First-principles data

r2SCAN run on amorphous In-Ga-Zn oxide (In:Ga:Zn = 10:1:1), In atom (with a share of the trapped electrons; neighbours O at 2.07, 2.08 and 2.20 Å; nearest metal Zn at 3.06 Å; 2.7 Å from the defect) at interstitial H (charge -1; as a hydroxyl; nearest metals In at 2.6 Å, In at 2.6 Å, In at 2.6 Å, In at 2.7 Å and In at 3.4 Å) (remark: such values missed their lab check, which had only other elements; a learned potential made the glass; it may ionize in a larger cell; metals trap two of the electrons, and in HSE06 such forms are almost never as stable as charge +1) finished: C_Q (e²qQ/h) of ¹¹⁵In = 245 MHz, electric-field-gradient (EFG) asymmetry η = 0.48
r2SCAN run on InGaZnO4 quenched into the amorphous state at 270 K ps⁻¹, In atom (with a share of the trapped electrons; neighbours O at 2.07, 2.07 and 2.14 Å; nearest metal In at 2.66 Å; 2.84 Å from the defect) at an O vacancy holding one H (charge -1; as H on metal; the missing O was bonded to 1 In, 1 Ga and 1 Zn; nearest metals Zn at 1.5 Å, Ga at 2.0 Å, In at 2.8 Å, In at 3.2 Å and Ga at 3.3 Å) (remark: such values missed their lab check, which had only other elements; a learned potential made the glass; it may ionize in a larger cell; metals trap two of the electrons, and in HSE06 such forms are almost never as stable as charge +1) finished: C_Q (e²qQ/h) of ¹¹⁵In = 266 MHz, electric-field-gradient (EFG) asymmetry η = 0.35
LAK on r2SCAN geometries run on In2O3 in the amorphous phase, In atom (bonded to 4 O; 3.83 Å from the defect) at interstitial H (charge -1; as H on metal; nearest metals In at 1.8 Å, In at 2.0 Å, In at 2.5 Å, In at 3.3 Å and In at 3.7 Å) (remark: such values missed their lab check, which had only other elements; a learned potential made the glass; usually not the lowest form at this charge) finished: C_Q (e²qQ/h) of ¹¹⁵In = -272 MHz
r2SCAN run on amorphous oxide with a metal composition of In:Ga:Zn = 1:1:2, In atom (bonded to 6 O; 2.71 Å from the defect) at interstitial H (charge +1; as a hydroxyl; nearest metals Zn at 2.2 Å, Zn at 2.4 Å, Zn at 2.5 Å, Ga at 2.5 Å and In at 2.7 Å) (remark: such values missed their lab check, which had only other elements; a learned potential made the glass) finished: C_Q (e²qQ/h) of ¹¹⁵In = 205 MHz, electric-field-gradient (EFG) asymmetry η = 0.44
LAK on r2SCAN geometries run on amorphous oxide with a metal composition of In:Ga:Zn = 4:2:3, In atom (bonded to 6 O; 2.70 Å from the defect) at interstitial H (charge -1; as H on metal; nearest metals Ga at 1.6 Å, Zn at 2.0 Å, In at 2.7 Å, Zn at 3.0 Å and Zn at 3.3 Å) (remark: such values missed their lab check, which had only other elements; a learned potential made the glass; usually not the lowest form at this charge) finished: C_Q (e²qQ/h) of ¹¹⁵In = 226 MHz
LAK on r2SCAN geometries run on amorphous oxide with a metal composition of In:Ga:Zn = 3:1:2, In atom (bonded to 5 O at 2.07 to 2.28 Å), quenched sample no. 3, free of defects (remark: such values missed their lab check, which had only other elements; a learned potential made the glass) finished: C_Q (e²qQ/h) of ¹¹⁵In = -152 MHz
r2SCAN run on indium zinc oxide (amorphous, 2 In per 1 Zn), In atom (bonded to 5 O; 3.77 Å from the defect) at interstitial H (charge +1; as a hydroxyl; nearest metals Zn at 2.4 Å, In at 2.7 Å, In at 2.7 Å, Zn at 2.8 Å and In at 2.9 Å) (remark: such values missed their lab check, which had only other elements; a learned potential made the glass; includes a lasting rearrangement of the glass) finished: C_Q (e²qQ/h) of ¹¹⁵In = 234 MHz, electric-field-gradient (EFG) asymmetry η = 0.46
r2SCAN run on amorphous In-Ga-Zn oxide (In:Ga:Zn = 1:2:1), In atom (neighbours O at 2.03, 2.08, 2.12, 2.12 and 2.25 Å; nearest metal Ga at 3.00 Å; 2.3 Å from the defect) at an O vacancy (charge +2; the missing O was bonded to 3 In; nearest metals In at 2.3 Å, In at 2.5 Å, In at 2.7 Å, Ga at 3.3 Å and Ga at 3.9 Å) (remark: such values missed their lab check, which had only other elements; a learned potential made the glass) finished: C_Q (e²qQ/h) of ¹¹⁵In = 314 MHz, electric-field-gradient (EFG) asymmetry η = 0.63